Simulation summary

At the HSE level, the (11-20) PtFe5 surface [R-3m, No. 166] (7.7 Å film) (remark: not the ground state; doubtful: it includes the strain energy of another functional's geometry) shows a surface energy of 0.14 J/m2. According to r²SCAN, Ge replacing In in HfIn2SiO7 [Cm, No. 8] (1 in 6) has a substitution energy of 2.25 eV. At the MACE-MPA-0 (machine-learned potential) level, AgCuPd5Mo [Fmm2, No. 42] shows an energy of mixing from MoPd5Ag2 and MoPd5Cu2 in the I4/mmm structure of 18.01 meV/atom. At the PET-MAD-S 1.6 (machine-learned potential) level, AgZn4 [C2/m] shows a volume of 14.8 Å³/atom. According to r²SCAN, ZnLi2SiSeSTe2 [P1, No. 1] has a shear modulus (Hill average) of 17.77 GPa, a Young's modulus (Hill average) of 46.16 GPa, a highest zone-centre vibration of the computed cell of 474.5 cm⁻¹, an energy of mixing from Li2ZnSiSe2Te2 and Li2ZnSiS2Te2 in the C2 structure of 1.483 meV/atom, a Poisson's ratio (Hill average) of 0.298 and a longitudinal speed of sound in a polycrystal of 3.922 km/s. According to PET-OMAD-S (machine-learned potential), Y2SSeH2 [P-3m1] has a shear modulus (Hill average) of 80.96 GPa, a Young's modulus (Hill average) of 185.3 GPa, an elastic constant C11 of 202.6 GPa, an elastic constant C12 of 41.78 GPa, an elastic constant C13 of 22.31 GPa and an elastic constant C33 of 205.1 GPa. At the HSE level, NiZn2MgO4 [Cmmm, No. 65] shows a formation energy of -1.77 eV/atom. At the optPBE-vdW level, a neutral La-on-In antisite (site 1 of 2) in In2LaCsBr6 [R3, No. 146] (40-atom cell) shows a computed widest gap near the Fermi level of 2.533 eV and a computed gap between filled and empty levels of 0.114 eV. According to HISS, the (10-10) PdScP surface [P-62m, No. 189] (5.7 Å film) (remark: doubtful: it includes the strain energy of another functional's geometry) has a surface energy of 1.81 J/m2. According to EAM (force field), Ni3Cu2Ti [Imm2, No. 44] has a volume of 12.6 Å³/atom. According to optPBE-vdW, a neutral vacant Zn site (next to 2 Sc, 4 Y and 8 Zn) in Zn6ScY [P4/mmm, No. 123] (32-atom cell) has a density of states within about 0.4 eV of the Fermi level of 0.341 states/eV per atom. According to r²SCAN, the (010) AgSrBa2 surface [Pnma, No. 62] (16.6 Å film) has a density of states within about 0.2 eV of the Fermi level of 1.369 states/eV per atom. According to MS-PBEl, the (100) InAg surface [P21/m, No. 11] (13.0 Å film) has a work function of 3.90 eV. According to BEEF-vdW, the (11-20) ScS surface [P63/mmc, No. 194] (3.6 Å film) has a work function of 3.95 eV. According to SCAN, Hf replacing Zr in SnZr2SiTe2 [P-4m2, No. 115] (1 in 8) (remark: doubtful: it includes the strain energy of another functional's geometry) has a substitution energy of 0.56 eV. According to r²SCAN, the (100) AuZr2Ge2 surface [P4/mbm, No. 127] (10.2 Å film) has a surface energy of 1.61 J/m2.